formula	symmetry	system	functional	result
InAlSi₂Te₆	#140	-	r2SCAN+rVV10	calculated bandgap 0.38 eV
CuMg₇Zn₈Be₁₅AlTe₃₂	#111	Li_Be defect	the study of a defect (r2SCAN, against HSE06's band edges, with one trapped carrier's self-interaction removed)	defect formation energy at mid-gap under the most favorable growth conditions -0.13 eV
AgInI₂	#140	-	r2SCAN+rVV10	net spin moment 0.00 Bohr magnetons per atom
Cu₃In	#221	-	DFT (r2SCAN)	shear modulus G 35 GPa; Young modulus 96 GPa
Cs₂MnSe₂	#72	-	a learned potential, on slabs that it relaxed and DFT didn't	weighted surface energy ⟨γ⟩ from the Wulff construction (slabs optimised with an ML potential, not with DFT) 0.14 J m⁻²; Wulff area fraction of the main facet family from slabs relaxed with a machine-learning potential but not with DFT 48 %; Wulff shape flatness (MLIP-relaxed slabs, no DFT relaxation) 1.13; elongation of the Wulff polyhedron based on surface slabs relaxed by a machine-learned force field instead of DFT 3.76; Wulff particle sphericity Ψ (surface slabs relaxed by a machine-learning force field, not DFT) 0.74
Zr₄Pt₁₃Au₃	#12	-	DFT (r2SCAN)	net spin moment 0.00 Bohr magnetons per atom
LiTiO2F	C2/m	-	r2SCAN+rVV10	net spin moment 0.00 Bohr magnetons per atom
SnNb₂SeS₄	#14	-	r2SCAN+rVV10	shear modulus G 23 GPa; Young modulus 58 GPa
ScMg₃	#217	Hᵢ defect	BEEF-vdW	change in total magnetization of the cell upon insertion of one H atom 0.00 μB
NaLuP2S6	C2	-	r2SCAN+rVV10	density 3.26 g cm⁻³; energy above the convex hull of competing phases 22 meV per atom; cohesive energy per atom 4.15 eV/atom
MnPd₂	#62	-	DFT (r2SCAN)	mean atomic volume 14.9 Å³/atom
ScHf3C4	Pm-3m	-	DFT (PBEsol)	density 10.69 g cm⁻³; energy above the convex hull of competing phases 48 meV per atom; density of states at the Fermi level 0.26 per eV per atom
HfZn₂Al	#123	(1 1 1) surface plane, slab: large	RPBE	H adsorption energy (RPBE) -0.44 eV
ZrPtSn	#216	-	DFT (r2SCAN)	bulk modulus B 146 GPa
MnAl	#12	-	DFT (r2SCAN)	shear modulus G 78 GPa; Young modulus 183 GPa
ZrRh₂SnSb₂	#111	-	r2SCAN+rVV10	bulk modulus B 133 GPa
Rb₃Nd₃SeS₅	#173	-	DFT (r2SCAN)	enthalpy of formation -2.08 eV/atom
Mg2Zn7InSbTeO16	C2221	-	DFT (r2SCAN)	bulk modulus B 155 GPa
CaBiZnO₂(AsO₄)	#62	-	DFT (r2SCAN)	mean atomic volume 14.1 Å³/atom
Rb3VSe4	Pnma	-	r2SCAN+rVV10	density 3.91 g cm⁻³; energy above the convex hull of competing phases -66 meV per atom; cohesive energy per atom 3.55 eV/atom
Li₂Si₄O₉	#2	-	DFT (r2SCAN)	mean specific surface energy of the Wulff polyhedron 0.58 J m⁻²; surface area fraction of the dominant form on the equilibrium crystal shape 75 %; Wulff shape flatness 5.6; elongation of the Wulff shape 1.08; particle sphericity from the Wulff construction 0.57; formation energy of a 5 nm nanoparticle -2.790 eV/atom
KS₉	#5	-	r2SCAN+rVV10	enthalpy of formation -0.22 eV/atom
Ca₃GeSi₂O₉	#2	-	DFT (r2SCAN)	mean atomic volume 13.6 Å³/atom
KCuHfSe3	Cmcm	-	DFT (r2SCAN)	enthalpy of formation -1.30 eV/atom